DFT results

r2SCAN run on ScC2O4Br3 (space group C2/m) finished: magnetic moment per atom = 0.0 μ_B/atom